[DFT (r2SCAN)] Sr2H3Br (P-3m1), fixed Ba2H3Br cell (remark: without LO-TO splitting): highest Γ-point phonon frequency = 830 1/cm
[DFT (PBEsol)] Ti3Cu4Ge2 (P-62m) (remark: without LO-TO splitting): highest Γ-point phonon frequency = 298 1/cm
[AM05] BaBeSbH (P3m1), fixed SrBeSbH cell (remark: without LO-TO splitting): highest Γ-point phonon frequency = 1500 1/cm
[PET-OMAD-S (machine-learned potential)] YPd2Al (P63/mmc), pressurized to 3 GPa (remark: without LO-TO splitting): highest Γ-point phonon frequency = 301 1/cm
[HISS] W3Fe (Cmmm) (remark: without LO-TO splitting): highest Γ-point phonon frequency = 268 1/cm
[DFT (r2SCAN)] SrSiN2 (I-42d) (remark: without LO-TO splitting): highest Γ-point phonon frequency = 944 1/cm
[PET-MAD-S 1.6 (machine-learned potential)] ordered Rb0.5K1.5N2F (Cm) (remark: without LO-TO splitting): highest Γ-point phonon frequency = 1947 1/cm
[DFT (PBEsol)] WTaSi2C4 (P3m1) (remark: without LO-TO splitting): highest Γ-point phonon frequency = 824 1/cm
[DFT (PBEsol)] MgLa2 (Cmcm), +0.5% (001) biaxial strain (remark: without LO-TO splitting): highest Γ-point phonon frequency = 192 1/cm
[HSEsol] La2Cu (I4/mcm) (remark: without LO-TO splitting): highest Γ-point phonon frequency = 127 1/cm
[B3LYP+SOC] stannite Cu2CdSiTe4, +0.5% (001) biaxial strain (remark: without LO-TO splitting): highest Γ-point phonon frequency = 338 1/cm
[PET-MAD-S 1.6 (machine-learned potential)] ordered In0.25Al0.75As0.25Sb0.75 (Amm2) (remark: without LO-TO splitting): highest Γ-point phonon frequency = 334 1/cm
[DFT (r2SCAN)] NaLuAs2O7 (C2) (remark: without LO-TO splitting): highest Γ-point phonon frequency = 916 1/cm
[DFT (LDA)] MoSi2-type Au2Al (remark: without LO-TO splitting): highest Γ-point phonon frequency = 201 1/cm
[DFT (r2SCAN)] Sr2ScAuO6 (Fm-3m) (remark: without LO-TO splitting): highest Γ-point phonon frequency = 794 1/cm
[DFT (PBEsol)] LaAuAl6 (P4/mmm) (remark: without LO-TO splitting): highest Γ-point phonon frequency = 427 1/cm
[DFT (r2SCAN)] Cs2WO2S2 (C2/c), -2.25% biaxial strain in the (001) plane, other dimensions held (remark: without LO-TO splitting): highest Γ-point phonon frequency = 908 1/cm
[DFT (PBEsol)] ordered Sr2PBr0.5I0.5 (R-3m) (remark: without LO-TO splitting): highest Γ-point phonon frequency = 266 1/cm
[DFT (r2SCAN)] ordered In0.5Ga0.5As0.25Sb0.75 (Cm), pressurized to 3 GPa (remark: without LO-TO splitting): highest Γ-point phonon frequency = 255 1/cm
[DFT (r2SCAN)] ordered In0.5Al1.5NP (P3m1), fixed GaAl3N2P2 cell (remark: without LO-TO splitting): highest Γ-point phonon frequency = 767 1/cm
[hybrid DFT (HSE06)] CaSc2Pd3 (P4/mmm), on the lattice of CaSc2Ni3 (remark: without LO-TO splitting): highest Γ-point phonon frequency = 273 1/cm
[DFT (r2SCAN)] AlB3P2As2 (Cmm2) (remark: without LO-TO splitting): highest Γ-point phonon frequency = 676 1/cm
[SG4] C15 NbCo2 (Fd-3m) (remark: without LO-TO splitting): highest Γ-point phonon frequency = 368 1/cm
[DFT (PBEsol)] ordered CdS0.8Se0.2 (Cm) (remark: without LO-TO splitting): highest Γ-point phonon frequency = 291 1/cm